DFT results

[r²SCAN+rVV10 shifted to the HSE06 gap] Ge1 I2 La2 (R-3m, No. 166): refractive index extrapolated to infinite wavelength = 3.34, high-frequency relative permittivity = 11.1, optical constant n at 589 nm = 2.72, Δn(λ → ∞) = 0.732, Δn(589 nm) = 0.498, E_onset (direct absorption, α = 1/μm) = 0.76 eV
[r²SCAN] Hf1 In1 Rh4 Zn2 (P4/mmm, No. 123): 5d orbital population per Hf atom (occupied states) = 2.9, E_F-referenced center of mass of the occupied Hf 5d partial DOS = -3.18 eV, 4d orbital population per Rh atom (occupied states) = 8.5, E_F-referenced center of mass of the occupied Rh 4d partial DOS = -2.47 eV, 3d orbital population per Zn atom (occupied states) = 10, E_F-referenced center of mass of the occupied Zn 3d partial DOS = -7.08 eV